Computed values

Task: estimate the PBEsol result for HfSi4C3Ge2 (I-4m2).
Answer: crystallographic density Dx 5.257 g/cm^3, average nearest-neighbour interatomic distance 2.036 angstrom, a 3.386 angstrom, lattice parameter c 26.01 angstrom and mean bond length between the Hf site and its 4 nearest neighbours 2.152 angstrom

Task: estimate the PBE result for In2BP2Sb (I4mm).
Answer: crystallographic density Dx 4.599 g/cm^3, average nearest-neighbour interatomic distance 2.371 angstrom, a 3.989 angstrom, lattice parameter c 19.25 angstrom and average distance from the B site to its first coordination shell 1.784 angstrom

Q: What does PBEsol give for TaHfC2 (R-3m)?
A: The crystallographic density Dx is 13.75 g/cm^3, the average nearest-neighbour interatomic distance is 2.248 angstrom, the a is 3.195 angstrom, the lattice parameter c is 15.71 angstrom and the mean bond length between the Ta site and its 6 nearest neighbours is 2.233 angstrom.
Experiment gives Ta0.5Hf0.5C (alloy, rock salt, Fm-3m) a density of 13.6 g/cm³ (X-ray diffraction).

Task: estimate the PBEsol result for NbBiPb2O6 (P4/mmm).
Answer: crystallographic density Dx 8.995 g/cm^3, average nearest-neighbour interatomic distance 2.222 angstrom, a 4.222 angstrom, lattice parameter c 8.413 angstrom and mean bond length between the Pb site and its 12 nearest neighbours 2.983 angstrom

Task: estimate the PBEsol result for rock-salt CoO (Fm-3m) (remark: not the ground state).
Answer: crystallographic density Dx 6.924 g/cm^3, average nearest-neighbour interatomic distance 2.079 angstrom, a 4.158 angstrom and mean bond length between the Co site and its 6 nearest neighbours 2.079 angstrom
Measurements on it find a density of 6.45 g/cm³ (halite, calculated from molar volume) and a = 4.26 Å (rock-salt).

Task: estimate the LDA result for V2InO4 (Fd-3m) (remark: not the ground state).
Answer: crystallographic density Dx 5.926 g/cm^3, average nearest-neighbour interatomic distance 2.028 angstrom, a 8.569 angstrom and mean bond length between the In site and its 4 nearest neighbours 2.086 angstrom

Q: What does PBE give for Mn3CoTe4 (P-3m1) (remark: not the ground state)?
A: The crystallographic density Dx is 7.160 g/cm^3, the average nearest-neighbour interatomic distance is 2.749 angstrom, the a is 4.177 angstrom, the lattice parameter c is 11.27 angstrom and the mean bond length between the Co site and its 8 nearest neighbours is 2.707 angstrom.

Task: estimate the r2SCAN result for ZnSn3S4 (P3m1).
Answer: crystallographic density Dx 3.730 g/cm^3, average nearest-neighbour interatomic distance 2.521 angstrom, a 3.787 angstrom, lattice parameter c 19.71 angstrom and mean bond length between the Sn site and its 4 nearest neighbours 2.910 angstrom